compound, case, method, remark, quadrupole coupling C_Q of ¹¹⁵In [MHz], field-gradient asymmetry η
a-InGaZnO₄ cooled at a rate of 270 × 10¹² K/s, "In atom (bonded to 5 O; 3.28 Å from the defect) at interstitial H (charge -1; as a hydroxyl; nearest metals Ga at 2.3 Å, Ga at 2.8 Å, In at 3.3 Å, In at 3.3 Å and In at 3.6 Å)", r²SCAN, "such values missed their lab check, which had only other elements; a learned potential made the glass; metals trap two of the electrons, and in HSE06 such forms are almost never as stable as charge +1", 339, 0.26